Simulation summary

At the DFT (LDA) level, TiAl2 intermetallic (I4_1/amd) shows a DOS within ~0.4 eV of E_F of 0.454 states/eV per atom.
At the DFT-r2SCAN level, a neutral S-on-Si antisite in ZrSiS (P4/nmm) (24-atom cell) shows an average outward displacement of the defect's nearest neighbors of 0.027 Å and a max. displacement of host atoms of 0.082 Å.
According to DFT-r2SCAN, the (100) facet of platinum nickel silicide (PtNiSi2) (Pmn2_1) (3.5-Å-thick slab) has an E_vac − E_F of 4.6 eV.
According to DFT-PBEsol, the (100) surface of WMoSi4 (C2/m) (11.7 Å film) has a DOS within ~0.2 eV of E_F of 0.416 states/eV per atom.